B4BiH3O9 in P-1, no. 2, positive charge carriers (holes) / r2SCAN with spin–orbit coupling / thermopower at 300 K for a doping level of 1e+18 cm⁻³ 681 μV/K / thermopower at 300 K for a doping level of 1e+19 cm⁻³ 483 μV/K / thermopower at 300 K for a doping level of 1e+20 cm⁻³ 284 μV/K / thermopower at 300 K for a doping level of 1e+21 cm⁻³ 91 μV/K
CsS2Sm in R-3m, no. 166, positive charge carriers (holes) / HSE / thermopower at 300 K for a doping level of 1e+18 cm⁻³ 574 μV/K / thermopower at 300 K for a doping level of 1e+19 cm⁻³ 377 μV/K / thermopower at 300 K for a doping level of 1e+20 cm⁻³ 191 μV/K / thermopower at 300 K for a doping level of 1e+21 cm⁻³ 80 μV/K
Ba2HoNbO6 in Fm-3m, holes / r2SCAN with spin–orbit coupling / thermopower at 300 K for a doping level of 1e+18 cm⁻³ 750 μV/K / thermopower at 300 K for a doping level of 1e+19 cm⁻³ 552 μV/K / thermopower at 300 K for a doping level of 1e+20 cm⁻³ 355 μV/K / thermopower at 300 K for a doping level of 1e+21 cm⁻³ 168 μV/K
As2Cu9S12Sb in I-42m, no. 121, mobile electrons / HSE06 with spin–orbit coupling / thermopower at 300 K for a doping level of 1e+18 cm⁻³ -446 μV/K / thermopower at 300 K for a doping level of 1e+19 cm⁻³ -253 μV/K / thermopower at 300 K for a doping level of 1e+20 cm⁻³ -103 μV/K / thermopower at 300 K for a doping level of 1e+21 cm⁻³ -32 μV/K